Computed values

Compound	Symmetry	Case	Theory	Remark	Result
GaN	-	(Fe_Ga–Hᵢ) defect complex, M_tot = 5 μ_B at q = +1, M_tot = 4 μ_B at q = 0, metastable state at q = +1	DFT-HSE06	the carrier changes its orbital on the way; one vibration describes it poorly; from an extrapolated curve; such barriers missed their lab check, and real ones can be far lower	classical capture barrier from the configuration-coordinate curves (electron capture at charge +1) 0.28 eV
AlN	-	Ir_Al, total spin moment of 1 μB in the -3 charge state and 0 μB in the -4 charge state	DFT-HSE06	an unsure charge correction; such barriers missed their lab check, and real ones can be far lower	classical capture barrier from the configuration-coordinate curves (electron capture at charge -3) 0.21 eV; Marcus capture barrier (electron capture at charge -3) 0.19 eV
beta-Si₃N₄	P6₃/m, no. 176	(V_Si–Hᵢ) defect complex, total spin moment of 1 μB in the -2 charge state and 0 μB in the -3 charge state	DD-r²SCAN	one charge is never the lowest (negative U); such barriers missed their lab check, and real ones can be far lower	classical capture barrier from the configuration-coordinate curves (electron capture at charge -2) 2.37 eV; Marcus capture barrier (hole capture at charge -3) 1.12 eV
monoclinic ZrO2	P21/c	Pt on Zr's site, net spin 1 μB at charge -1 and 0 μB at charge -2, in a metastable form at charge -1	HISS	one charge is never the lowest (negative U); the host also self-traps holes; from an extrapolated curve; such barriers missed their lab check, and real ones can be far lower	classical capture barrier from the configuration-coordinate curves (hole capture at charge -2) 0.82 eV